Computed values

[PET-OMat-S (machine-learned potential)] ordered GaP0.5Sb0.5 (space group P3m1, trigonal): formation energy = -0.2 eV atom⁻¹
[OFR2] Ta2NbAl9 (space group I4/mmm, tetragonal), neutral Al antisite on the Nb site, 48-atom cell, μ_i = μ_i(pure element) (remark: doubtful: it includes the strain energy of another functional's geometry): defect formation energy = 3.3 eV
[optPBE-vdW] ordered Hf0.6Zr0.4S0.2Se1.8 (space group P3m1, trigonal), Cl-on-Se substitution (site 1 of 9), sublattice concentration 1/36 (remark: doubtful: it includes the strain energy of another functional's geometry): ΔE_sub = -0.8 eV
[HSE12] rutile MgF2(001) slab, 13.8 Å thin film: computed min. direct gap = 8.669 eV [experiment: bulk MgF2 (P42/mnm): band gap = 12.0 eV]
[PBEsol] KScSeTe (space group R3m): θ_D from elastic constants = 253.9 K
[PBEsol] TaRu3Co2Al4 (space group Amm2): net spin moment = 0.0 μB per atom
[rVV10] SnTeS4 (space group Pmn2_1, orthorhombic), two-dimensional (2D) nanosheet, 1 monolayer: hole conductivity effective mass (directional harmonic mean) = 0.563 mₑ
[PBEsol] Hg2Mg3ZnSSe5 (space group Cm): hole conductivity effective mass (directional harmonic mean) = 0.307 mₑ, mixing enthalpy with respect to Cm Hg2Zn4SSe5 and Cm Hg2Mg4SSe5 = 4.085 meV per atom